{"formula": "Ti-Al compound TiAl", "sg": "#51", "case": "(010) slab, t_film = 17.4 Å", "xc": "mBEEF", "average DOS within approximately ±0.2 eV of the Fermi level [states/eV per atom]": 0.970}
{"formula": "nickel germanide (Ni3Ge2)", "sg": "#166", "case": "(0001) slab, t_film = 12.2 Å", "xc": "TASK", "average DOS within approximately ±0.2 eV of the Fermi level [states/eV per atom]": 0.557}
{"formula": "Mg-Hf-Ni-Zn compound MgHfNiZn", "sg": "#216", "case": "(110) slab, t_film = 4.4 Å", "xc": "HISS+SOC", "remark": "doubtful", "average DOS within approximately ±0.2 eV of the Fermi level [states/eV per atom]": 0.531}
{"formula": "hafnium oxide (Hf3O)", "sg": "#182", "case": "(11-20) slab, t_film = 11.0 Å", "xc": "r2SCAN", "average DOS within approximately ±0.2 eV of the Fermi level [states/eV per atom]": 0.650}
{"formula": "Ta-Rh compound TaRh3", "sg": "#194", "case": "(0001) slab, t_film = 4.4 Å", "xc": "optB88-vdW", "average DOS within approximately ±0.2 eV of the Fermi level [states/eV per atom]": 1.099}
{"formula": "tungsten arsenide (W5As4)", "sg": "#87", "case": "(110) slab, t_film = 20.3 Å", "xc": "HSE06", "average DOS within approximately ±0.2 eV of the Fermi level [states/eV per atom]": 0.313}
{"formula": "Hf-Pd-Ni-Al compound Hf3PdNi2Al3", "sg": "#189", "case": "(10-10) slab, t_film = 18.0 Å", "xc": "r2SCAN", "average DOS within approximately ±0.2 eV of the Fermi level [states/eV per atom]": 0.467}
{"formula": "Ca-Ag-In compound Ca3AgIn2", "sg": "#123", "case": "(110) slab, t_film = 13.1 Å", "xc": "rev-vdW-DF2", "remark": "doubtful", "average DOS within approximately ±0.2 eV of the Fermi level [states/eV per atom]": 0.585}
{"formula": "Ca-Pd-Ag compound Ca4PdAg", "sg": "#124", "case": "(110) slab, t_film = 10.4 Å", "xc": "mBEEF", "average DOS within approximately ±0.2 eV of the Fermi level [states/eV per atom]": 0.627}
{"formula": "fcc Pt", "case": "(311) slab, t_film = 3.5 Å", "xc": "HSE12s", "average DOS within approximately ±0.2 eV of the Fermi level [states/eV per atom]": 1.086}
{"formula": "Sc-Ta-Ga compound ScTaGa", "sg": "#129", "xc": "PBEsol+SOC", "average DOS within approximately ±0.2 eV of the Fermi level [states/eV per atom]": 0.578}
{"formula": "Y-Cu compound Y3Cu2", "sg": "#65", "case": "(100) slab, t_film = 6.6 Å", "xc": "LDA", "average DOS within approximately ±0.2 eV of the Fermi level [states/eV per atom]": 1.420}
{"formula": "Y3ScAg2", "sg": "P4/mmm", "case": "(110) surface, 10.1 Å film", "xc": "HSE06", "average DOS within approximately ±0.2 eV of the Fermi level [states/eV per atom]": 0.746}
{"formula": "Ni6BSn2", "sg": "#225", "case": "(111) slab, t_film = 8.7 Å", "xc": "PBEsol", "average DOS within approximately ±0.2 eV of the Fermi level [states/eV per atom]": 0.632}
{"formula": "Ti-Cu compound TiCu4", "sg": "#62", "case": "(001) slab, t_film = 12.8 Å", "xc": "r2SCAN", "average DOS within approximately ±0.2 eV of the Fermi level [states/eV per atom]": 0.561}
{"formula": "La-Co-Al-Sn compound La3CoAl3Sn2", "sg": "#189", "case": "(10-10) slab, t_film = 6.4 Å", "xc": "HSE06", "remark": "doubtful", "average DOS within approximately ±0.2 eV of the Fermi level [states/eV per atom]": 0.500}
{"formula": "GeSiC", "sg": "#109", "case": "(100) slab, t_film = 10.0 Å", "xc": "HSE06", "average DOS within approximately ±0.2 eV of the Fermi level [states/eV per atom]": 0.215}
{"formula": "Pt-Cu compound Pt3Cu", "sg": "#166", "case": "(10-10) slab, t_film = 4.7 Å", "xc": "PBEsol", "average DOS within approximately ±0.2 eV of the Fermi level [states/eV per atom]": 1.405}
{"formula": "yttrium vanadium germanide (YVGe)", "sg": "#129", "case": "(100) slab, t_film = 9.6 Å", "xc": "r2SCAN", "remark": "doubtful", "average DOS within approximately ±0.2 eV of the Fermi level [states/eV per atom]": 0.667, "spin polarization near the Fermi level [%]": 0.25, "highest spin magnetic moment among all atomic sites [Bohr magnetons]": 1.802}
{"formula": "Mg4IrPtIn2", "sg": "P-6m2", "case": "(11-20) surface, 6.9 Å film", "xc": "HSE06", "remark": "doubtful", "average DOS within approximately ±0.2 eV of the Fermi level [states/eV per atom]": 0.489}
{"formula": "Sr-Mg-Ag compound SrMg2Ag", "case": "film with its surfaces parallel to the (001) planes, approximately 13 Å thick, with Li on the outermost Mg sites", "xc": "r2SCAN", "remark": "doubtful", "average DOS within approximately ±0.2 eV of the Fermi level [states/eV per atom]": 0.587}
{"formula": "manganese aluminum oxide (Mn2AlO6)", "sg": "#162", "xc": "r2SCAN+rVV10", "average DOS within approximately ±0.2 eV of the Fermi level [states/eV per atom]": 0.534, "spin polarization near the Fermi level [%]": 99.95, "highest spin magnetic moment among all atomic sites [Bohr magnetons]": 2.444}
{"formula": "copper selenide (CuSe2)", "sg": "#194", "case": "(11-20) slab, t_film = 9.5 Å", "xc": "SCAN+rVV10", "average DOS within approximately ±0.2 eV of the Fermi level [states/eV per atom]": 0.563}
{"formula": "hafnium tantalum niobium carbide (Hf2Ta2NbC5)", "sg": "#139", "case": "(110) slab, t_film = 9.0 Å", "xc": "HISS", "average DOS within approximately ±0.2 eV of the Fermi level [states/eV per atom]": 0.158}
{"formula": "manganese iridium nitride (Mn2IrN)", "sg": "#187", "xc": "PBEsol", "average DOS within approximately ±0.2 eV of the Fermi level [states/eV per atom]": 1.003, "average Fermi velocity [10⁵ m/s]": 3.040, "Hill-averaged shear modulus GH [GPa]": 190.1, "Hill-averaged Young's modulus [GPa]": 486.1, "elastic stiffness c11 [GPa]": 662.1, "elastic stiffness c12 [GPa]": 170.1}
{"formula": "HfTaS3Se", "sg": "#6", "case": "free-standing 2D crystal, 1L nanosheet", "xc": "HSE06+D3(BJ)", "remark": "doubtful", "average DOS within approximately ±0.2 eV of the Fermi level [states/eV per atom]": 0.311}
{"formula": "zirconium tungsten carbide (Zr2W2C3)", "sg": "#166", "case": "(11-20) slab, t_film = 6.3 Å", "xc": "HSE12s", "average DOS within approximately ±0.2 eV of the Fermi level [states/eV per atom]": 0.435}
{"formula": "La-Sc-Al compound LaScAl2", "sg": "#123", "case": "(110) slab, t_film = 7.5 Å", "xc": "PBEsol", "average DOS within approximately ±0.2 eV of the Fermi level [states/eV per atom]": 1.140}
{"formula": "titanium cobalt silicide (Ti2Co3Si)", "sg": "#194", "case": "(10-10) slab, t_film = 4.1 Å", "xc": "optB88-vdW", "average DOS within approximately ±0.2 eV of the Fermi level [states/eV per atom]": 1.083}
{"formula": "NdZnAsO", "sg": "P4/nmm", "xc": "PBEsol+SOC", "average DOS within approximately ±0.2 eV of the Fermi level [states/eV per atom]": 1.380, "highest spin magnetic moment among all atomic sites [Bohr magnetons]": 2.844, "largest orbital moment magnitude on any atom [Bohr magnetons]": 2.196}
{"formula": "HfTiMoCo", "sg": "F-43m", "case": "(110) surface, 6.6 Å film", "xc": "HSEsol", "average DOS within approximately ±0.2 eV of the Fermi level [states/eV per atom]": 0.839}
{"formula": "Sr-Cu compound SrCu3", "sg": "#166", "case": "(11-20) slab, t_film = 4.2 Å", "xc": "rev-vdW-DF2", "average DOS within approximately ±0.2 eV of the Fermi level [states/eV per atom]": 0.408}